Computed values

1. a-InGaZnO₄ (low density, 5.53 g/cc), In atom (bonded to 5 O; 3.96 Å from the defect) at an O vacancy (charge +2; the missing O was bonded to 1 Ga and 2 Zn; nearest metals Zn at 2.2 Å, Ga at 2.3 Å, Zn at 2.5 Å, Zn at 3.1 Å and Ga at 3.7 Å): r2SCAN meta-GGA (remark: such values missed their lab check, which had only other elements; a learned potential made the glass) QCC C_Q for In-115 -256 MHz, ηQ 0.58
2. amorphous In-Ga-Zn oxide (In:Ga:Zn = 3:1:1), In atom (bonded to 5 O at 2.06 to 2.20 Å), defect-free, quenched sample 3: r²SCAN with semicore states (remark: such values missed their lab check, which had only other elements; a learned potential made the glass) QCC C_Q for In-115 -209 MHz
3. amorphous In-Ga-Zn-O (In:Ga:Zn = 10:1:1), In atom (bonded to 5 O and 1 H; to 5 O without the defect; 2.13 Å from the defect) at interstitial H (charge -1; as H on metal; nearest metals In at 1.8 Å, In at 2.1 Å, Ga at 2.9 Å, In at 3.6 Å and In at 3.7 Å): LAK on r²SCAN geometries (remark: such values missed their lab check, which had only other elements; a learned potential made the glass; usually not the lowest form at this charge) QCC C_Q for In-115 -220 MHz
4. amorphous In-Ga-Zn-O (In:Ga:Zn = 2:1:1), In atom (bonded to 4 O; to 5 O without the defect; 2.63 Å from the defect) at an O vacancy (charge 0; the missing O was bonded to 3 In and 1 Ga; nearest metals In at 1.8 Å, Ga at 1.9 Å, In at 2.6 Å, In at 3.4 Å and In at 3.6 Å): HSE06 on r²SCAN geometries (remark: such values missed their lab check, which had only other elements; a learned potential made the glass) QCC C_Q for In-115 353 MHz